Computed values

Ti<sub>2</sub>Mo<sub>2</sub>Cu in I4/mmm, #139 / PBEsol / elastic tensor component C<sub>33</sub> 240.7 GPa / elastic tensor component C<sub>44</sub> 74.40 GPa / unscreened plasma energy averaged over polarisation directions 4.417 eV / basal-plane Drude plasma energy ħω_p 4.926 eV / ⟨ρλ⟩ (orientational average) 9.033 10⁻¹⁶ Ω m² / product of resistivity and electron mean free path in the ab plane 7.351 10⁻¹⁶ Ω m²
HfTaNb<sub>2</sub>Ge<sub>2</sub> in I4mm, #107 / HSE06 / elastic tensor component C<sub>33</sub> 356.6 GPa / elastic tensor component C<sub>44</sub> 54.06 GPa / Poisson's ratio (Voigt–Reuss–Hill average) 0.336
Ti<sub>2</sub>MoNi in P4/mmm, #123 / r²SCAN / elastic tensor component C<sub>33</sub> 285.6 GPa / elastic tensor component C<sub>44</sub> 34.58 GPa / Poisson's ratio (Voigt–Reuss–Hill average) 0.377 / isotropic aggregate V<sub>P</sub> 5.708 km s⁻¹ / transverse sound velocity v<sub>t</sub> of the polycrystalline aggregate 2.537 km s⁻¹ / Debye temperature from elastic wave velocities 348.7 K
TiTaCSe<sub>2</sub> in P3m1, #156 / BEEF-vdW / elastic tensor component C<sub>33</sub> 18.22 GPa / elastic tensor component C<sub>44</sub> 4.34 GPa / Poisson's ratio (Voigt–Reuss–Hill average) 0.226
Mo2Ru3Al in P4/mmm / PBEsol / elastic tensor component C<sub>33</sub> 332.3 GPa / elastic tensor component C<sub>44</sub> 155.5 GPa / unscreened plasma energy averaged over polarisation directions 6.611 eV / basal-plane Drude plasma energy ħω_p 7.331 eV / Drude plasma energy ħω_p along the c axis 4.859 eV / ⟨ρλ⟩ (orientational average) 6.324 10⁻¹⁶ Ω m²
Fr<sub>5</sub>HCl<sub>4</sub> in I4/m, #87 / PBEsol / elastic tensor component C<sub>33</sub> 31.56 GPa / elastic tensor component C<sub>44</sub> 3.43 GPa / Poisson's ratio (Voigt–Reuss–Hill average) 0.290 / isotropic aggregate V<sub>P</sub> 2.050 km s⁻¹ / transverse sound velocity v<sub>t</sub> of the polycrystalline aggregate 1.116 km s⁻¹ / Debye temperature from elastic wave velocities 106.8 K
In<sub>2</sub>SiO in I-42d, #122 / HSE06 / elastic tensor component C<sub>33</sub> 112.0 GPa / elastic tensor component C<sub>44</sub> 37.26 GPa / Poisson's ratio (Voigt–Reuss–Hill average) 0.363
Mo3Au2 in I4/mmm / HSE06 / elastic tensor component C<sub>33</sub> 288.9 GPa / elastic tensor component C<sub>44</sub> 99.83 GPa / Poisson's ratio (Voigt–Reuss–Hill average) 0.320 / isotropic aggregate V<sub>P</sub> 4.621 km s⁻¹ / transverse sound velocity v<sub>t</sub> of the polycrystalline aggregate 2.375 km s⁻¹ / Debye temperature from elastic wave velocities 312.0 K
ZrSnTe4 in P3m1 / HSE06+D3(BJ) / elastic tensor component C<sub>33</sub> 49.86 GPa / elastic tensor component C<sub>44</sub> 12.03 GPa / Poisson's ratio (Voigt–Reuss–Hill average) 0.272
W<sub>2</sub>P<sub>3</sub> in P-6m2, #187 / optPBE-vdW / elastic tensor component C<sub>33</sub> 403.0 GPa / elastic tensor component C<sub>44</sub> 93.83 GPa / Poisson's ratio (Voigt–Reuss–Hill average) 0.274 / isotropic aggregate V<sub>P</sub> 5.581 km s⁻¹ / transverse sound velocity v<sub>t</sub> of the polycrystalline aggregate 3.115 km s⁻¹ / Debye temperature from elastic wave velocities 409.1 K
scheelite-type silver metaperiodate / PBEsol / elastic tensor component C<sub>33</sub> 65.39 GPa / elastic tensor component C<sub>44</sub> 9.52 GPa / Poisson's ratio (Voigt–Reuss–Hill average) 0.400 / isotropic aggregate V<sub>P</sub> 3.516 km s⁻¹ / transverse sound velocity v<sub>t</sub> of the polycrystalline aggregate 1.438 km s⁻¹ / Debye temperature from elastic wave velocities 203.2 K
ScPd<sub>2</sub>Al<sub>3</sub> in P6/mmm, #191 / PBEsol / elastic tensor component C<sub>33</sub> 286.5 GPa / elastic tensor component C<sub>44</sub> 71.75 GPa / Poisson's ratio (Voigt–Reuss–Hill average) 0.264 / isotropic aggregate V<sub>P</sub> 6.238 km s⁻¹ / transverse sound velocity v<sub>t</sub> of the polycrystalline aggregate 3.534 km s⁻¹ / Debye temperature from elastic wave velocities 460.6 K
CdY<sub>2</sub>ScC in P4/mmm, #123 / HSE06 / elastic tensor component C<sub>33</sub> 186.8 GPa / elastic tensor component C<sub>44</sub> 67.01 GPa / Poisson's ratio (Voigt–Reuss–Hill average) 0.191 / isotropic aggregate V<sub>P</sub> 5.724 km s⁻¹ / transverse sound velocity v<sub>t</sub> of the polycrystalline aggregate 3.539 km s⁻¹ / Debye temperature from elastic wave velocities 413.0 K
BaSr3Ga4Si4 in P-6m2 / PBEsol / elastic tensor component C<sub>33</sub> 82.15 GPa / elastic tensor component C<sub>44</sub> 41.00 GPa / maximum phonon frequency at Γ (simulation cell) 365.2 cm⁻¹ / alloy formation enthalpy from the P-6m2 parent compounds SrGaSi and BaGaSi 5.236 meV/atom / Poisson's ratio (Voigt–Reuss–Hill average) 0.198 / isotropic aggregate V<sub>P</sub> 5.000 km s⁻¹
LaCu2Si3 in P6/mmm / HSE06 / elastic tensor component C<sub>33</sub> 226.6 GPa / elastic tensor component C<sub>44</sub> 44.53 GPa / Poisson's ratio (Voigt–Reuss–Hill average) 0.307 / isotropic aggregate V<sub>P</sub> 5.369 km s⁻¹ / transverse sound velocity v<sub>t</sub> of the polycrystalline aggregate 2.835 km s⁻¹ / Debye temperature from elastic wave velocities 372.6 K
Ru<sub>2</sub>CuAl<sub>3</sub> in P4/mmm, #123 / PBEsol / elastic tensor component C<sub>33</sub> 319.1 GPa / elastic tensor component C<sub>44</sub> 107.1 GPa / Poisson's ratio (Voigt–Reuss–Hill average) 0.255 / isotropic aggregate V<sub>P</sub> 6.675 km s⁻¹ / transverse sound velocity v<sub>t</sub> of the polycrystalline aggregate 3.829 km s⁻¹ / Debye temperature from elastic wave velocities 537.0 K
YNb<sub>2</sub>B<sub>6</sub> in P6/mmm, #191 / PBEsol / elastic tensor component C<sub>33</sub> 405.4 GPa / elastic tensor component C<sub>44</sub> 236.0 GPa / Poisson's ratio (Voigt–Reuss–Hill average) 0.174 / isotropic aggregate V<sub>P</sub> 9.169 km s⁻¹ / transverse sound velocity v<sub>t</sub> of the polycrystalline aggregate 5.758 km s⁻¹ / Debye temperature from elastic wave velocities 881.8 K
ScFClI in R3m / r²SCAN+D3(BJ) / elastic tensor component C<sub>33</sub> 30.54 GPa / elastic tensor component C<sub>44</sub> 6.93 GPa / Poisson's ratio (Voigt–Reuss–Hill average) 0.316
ordered WGe<sub>0.25</sub>Si<sub>1.75</sub> in P4mm, #99 / PBEsol / elastic tensor component C<sub>33</sub> 533.0 GPa / elastic tensor component C<sub>44</sub> 204.4 GPa / Poisson's ratio (Voigt–Reuss–Hill average) 0.169 / isotropic aggregate V<sub>P</sub> 6.869 km s⁻¹ / transverse sound velocity v<sub>t</sub> of the polycrystalline aggregate 4.336 km s⁻¹ / Debye temperature from elastic wave velocities 595.8 K
VMo<sub>5</sub>Ge<sub>2</sub> in P-4m2, #115 / PBEsol / elastic tensor component C<sub>33</sub> 459.1 GPa / elastic tensor component C<sub>44</sub> 115.7 GPa / Poisson's ratio (Voigt–Reuss–Hill average) 0.278 / isotropic aggregate V<sub>P</sub> 6.603 km s⁻¹ / transverse sound velocity v<sub>t</sub> of the polycrystalline aggregate 3.659 km s⁻¹ / Debye temperature from elastic wave velocities 498.0 K
Na6S2Se in I4/mmm / PBEsol+U / elastic tensor component C<sub>33</sub> 52.25 GPa / elastic tensor component C<sub>44</sub> 16.76 GPa / Poisson's ratio (Voigt–Reuss–Hill average) 0.244 / isotropic aggregate V<sub>P</sub> 4.844 km s⁻¹ / transverse sound velocity v<sub>t</sub> of the polycrystalline aggregate 2.820 km s⁻¹ / Debye temperature from elastic wave velocities 323.5 K
Nb6MoZn in I4/mmm / PBEsol / elastic tensor component C<sub>33</sub> 263.6 GPa / elastic tensor component C<sub>44</sub> 38.58 GPa / Poisson's ratio (Voigt–Reuss–Hill average) 0.389 / isotropic aggregate V<sub>P</sub> 5.256 km s⁻¹ / transverse sound velocity v<sub>t</sub> of the polycrystalline aggregate 2.237 km s⁻¹ / Debye temperature from elastic wave velocities 293.7 K
CaPtZn<sub>2</sub> in P4/mmm, #123 / optPBE-vdW / elastic tensor component C<sub>33</sub> 91.41 GPa / elastic tensor component C<sub>44</sub> 22.34 GPa / unscreened plasma energy averaged over polarisation directions 6.371 eV / basal-plane Drude plasma energy ħω_p 6.365 eV / Drude plasma energy ħω_p along the c axis 6.381 eV / ⟨ρλ⟩ (orientational average) 10.95 10⁻¹⁶ Ω m²
TaCu<sub>2</sub>Al<sub>3</sub> in P4/mmm, #123 / PBEsol / elastic tensor component C<sub>33</sub> 169.2 GPa / elastic tensor component C<sub>44</sub> 90.46 GPa / unscreened plasma energy averaged over polarisation directions 5.132 eV / basal-plane Drude plasma energy ħω_p 5.246 eV / Drude plasma energy ħω_p along the c axis 4.896 eV / ⟨ρλ⟩ (orientational average) 12.11 10⁻¹⁶ Ω m²